Calculated properties

monoclinic BaErAgS3 in No. 12, (100)-oriented surface; r²SCAN (remark: 4f levels left out); ionization potential 4.75 eV
FeAlTiO5 in Cmc21; r2SCAN+U; crystal density 4.05 g/cc; formation energy with respect to competing phases 37 meV per atom
cubic In2Ge2O7; r²SCAN; crystal density 7.00 g/cc; formation energy with respect to competing phases -8 meV per atom; cohesive energy 4.79 eV atom⁻¹
monoclinic Al2Te2Se in No. 9; r2SCAN+rVV10; mean atomic volume 29.8 Å³ per atom
Ni3InSn2 in P6/mmm; Ziman's formula (on r2SCAN's electron-phonon coupling, with PBEsol's spin-orbit correction); (1/ρ)(dρ/dT) of the phonon-limited resistivity at room temperature in r2SCAN with any SOC correction 0.361 % per K
rhombohedral Sr6MgSn(BO3)6 in No. 148; r²SCAN; calculated band-gap energy 4.91 eV
Th2S3-type Ti2O3 in Pnma; r²SCAN; calculated Kane energy at the minimum direct band gap 0.05 eV
tetragonal VRu4Ga3 in No. 139; r²SCAN; shear modulus 111 GPa; elastic modulus 290 GPa
rock-salt BaTe in No. 225, wavelength: 248, thickness: 2000, diameter: 80, bias: 5, gap: HSE06, bands: semilocal, electron mobility: 30, permittivity: 13; AMSET (on r2SCAN's bands) (remark: with an input set by hand); mobility μp of holes in the photodiode material 15.3 cm2/V·s
orthorhombic Sn3Se4 in No. 55; HSE06; calculated smallest direct gap 0.56 eV; calculated band gap including spin-orbit coupling 0.46 eV
tetragonal MgIn2S4 in No. 91, temperature: 300, grain: 50; r2SCAN+rVV10; lattice thermal conductivity along the most conductive direction at room temperature (BTE, r2SCAN) 6.19 W/m·K; isotropic average of the lattice thermal conductivity tensor at room temperature without isotopic disorder (phonon Boltzmann equation, r2SCAN meta-GGA) 5.66 W/m·K; Γ_4ph/Γ_total of heat-carrying phonons at room temperature (r2SCAN, BTE) 6.2 %; phonon mean free path at 50% cumulative lattice thermal conductivity at room temperature (BTE, r2SCAN) 209.2 nm; r2SCAN phonon thermal conductivity in the a direction at room temperature from Boltzmann transport theory 5.38 W/m·K; b-axis κl at room temperature obtained by solving the BTE with the r²SCAN functional 5.38 W/m·K
cubic TiMn in No. 221; revTPSS; crystal density 6.56 g/cc; N(EF) 1.00 per eV per atom
Li4ScPd3 in P4mm; r²SCAN; incompressibility 46 GPa
HfSnO4 in Cmmm; a calculation of effective masses (r2SCAN on HSE06's structure, without spin-orbit coupling); energy of the lowest opposite-spin conduction state above the conduction band minimum 0.00 eV; energy of the next band above the CBM at the same k-point, relative to the CBM 2.02 eV; smallest separation ΔE_min to the next band for near-edge hole states 0.52 eV; hole effective mass in the lightest direction 1.71 m_0; maximum eigenvalue of the hole effective-mass tensor 2.11 m_0; absolute VBM offset between spin channels 0.00 eV
tetragonal Li2CaSiO4 in No. 121; Boltzmann equation in r2SCAN; off-diagonal fraction κOD/κL at room temperature (BTE, r2SCAN) 4.60 %; lattice thermal conductivity anisotropy ratio κ_max/κ_min at room temperature (BTE, r2SCAN) 1.54; lattice thermal conductivity along the least conductive direction at room temperature (r2SCAN) 5.83 W/m·K; average phonon linewidth-to-frequency ratio at room temperature from the Boltzmann transport equation with r2SCAN 1.70 %; average κL at room temperature (BTE, r2SCAN) 7.93 W/m·K
orthorhombic Tb2AlGe3 in No. 62; r²SCAN; mean atomic volume 21.1 Å³ per atom
monoclinic K5BiO5 in No. 5; r²SCAN; mean atomic volume 19.8 Å³ per atom
monoclinic GeAs in C2/m; r2SCAN+rVV10; shear modulus 25 GPa; elastic modulus 60 GPa
AgInSeS in I212121; HSE06; lattice thermal conductivity (LTC) along the highest-LTC direction, HSE06-BTE, 300 K 1.48 W/m·K
hexagonal Ti2Ge in No. 194; r²SCAN; mean atomic volume 15.6 Å³ per atom
Ti4NbGe3 in I4/mcm; r²SCAN; incompressibility 148 GPa
rhombohedral ZnGaAsS in No. 160; AMSET without the carriers' screening of phonons (r2SCAN's bands fitted to HSE06's, with spin-orbit coupling); μh (AMSET, 600 K) 57 cm2/V·s; peak thermoelectric power factor (PF) for holes calculated with AMSET at 600 K 13.0 μW/(cm K²); p-type Seebeck coefficient S (10¹⁹ cm⁻³, 600 K, AMSET) 308 uV/K; dimensionless figure of merit at 600 K, optimized over hole concentration, for an assumed phonon thermal conductivity 0.43; AMSET hole mobility along the second-best axis at 600 K 82 cm2/V·s; Fröhlich scattering rate for holes in the pristine material at 600 K 70.3 per ps
Ti6MoCo5 in Immm; r²SCAN; incompressibility 160 GPa
monoclinic Y5Ru2O12 in No. 12; r²SCAN; crystal density 5.60 g/cc; formation energy with respect to competing phases -27 meV per atom; cohesive energy 6.55 eV atom⁻¹